DFT results

formula  system  method  remark  electronic energy of the quartet relative to the sextet [eV]
gaseous FeOCl  name: chlorooxoiron  B2GP-PLYP-D3(BJ)//ωB97X-D3(BJ)  the quartet is spin-contaminated, so the true gap may differ much; a ground state's spin is unsure  0.66
gaseous WI2⁻  sextet, anion of: tungsten diiodide  r2SCAN-D4//ωB97X-D3(BJ)  -  0.73
gaseous Mo(C2H4)(CO)⁺  sextet, cation of: carbonyl(ethylene)molybdenum  B2GP-PLYP-D3(BJ)//ωB97X-D3(BJ)  a ground state's spin is unsure  0.02
gaseous CrI2⁺  sextet, rearranged, cation of: chromium diiodide  PBE0-D3(BJ)//ωB97X-D3(BJ)  the quartet is spin-contaminated, so the true gap may differ much  0.18
gaseous FeBr2(CO)⁺  sextet, cation of: dibromo(carbonyl)iron  B2GP-PLYP-D3(BJ)//ωB97X-D3(BJ)  the quartet is spin-contaminated, so the true gap may differ much  0.54
gaseous Mo(NH3)⁻  sextet, anion of: amminemolybdenum  r2SCAN-D4//ωB97X-D3(BJ)  the quartet is spin-contaminated, so the true gap may differ much; the ion is at best metastable  0.77
gaseous Mo(CO)2⁺  sextet, cation of: dicarbonylmolybdenum  ωB97M-V//ωB97X-D3(BJ)  -  0.16
gaseous FeCl2(CO)3⁺  sextet, cation of: tricarbonyldichloroiron  B2GP-PLYP-D3(BJ)//ωB97X-D3(BJ)  a ground state's spin is unsure  0.05
gaseous WH2⁺  sextet, rearranged, cation of: tungsten dihydride  r2SCAN-D4//ωB97X-D3(BJ)  -  0.29
gaseous MoMeF⁻  sextet, anion of: fluoro(methyl)molybdenum  ωB97M-V//ωB97X-D3(BJ)  a ground state's spin is unsure  0.09